Simulation summary

Formula; Symmetry; Case; Method; Remark; Result; experiment
corundum-type In2O3; R-3c; (0001) surface, 9.7 Å film; HSE06; -; electron affinity 4.73 eV; In2O3 (Ia-3): electron affinity = 4.5 eV
TiGeSi; P2; Sc substituting for Ti (next to 5 Ge, 5 Si and 4 Ti), 25% Sc; LDA; -; DOS near EF (about ±0.4 eV) 0.453 states/eV per atom; -
O4 Si1 Sn1; C2221; -; PBEsol; -; "mass per unit volume 3.613 g/cm3; avg. NN distance rNN 1.693 Å; unit-cell edge length a 7.192 Å; cell length b 7.211 Å; lattice constant c 7.472 Å; mean separation ⟨d⟩ between tin and its 4 closest neighbors 1.940 Å"; -
Ag2CaNI; P4/mmm; -; PBEsol; doubtful; cell volume per atom 19.5 Å³/atom; -
Al3 As2 P1; I-4m2; -; MS2; -; cell volume per atom 22.1 Å³/atom; -
NiSi2; -; (111) film, about 9 Å thick; PBEsol; -; "unit-cell edge length a 3.818 Å; avg. NN distance rNN 2.311 Å; thickness d from the bottommost to the topmost atom 7.553 Å"; -
Bi1 Mg1; P-6m2; Au replacing Bi, +1% biaxial strain in the (0001) plane, 1/18 doping; PBE; -; DOS near EF (about ±0.4 eV) 0.498 states/eV per atom; -
GeSi2; Imm2; (010) surface, 5.9 Å film, hydrogen-capped; HSE06@PBE; -; calculated electronic band gap 2.17 eV; -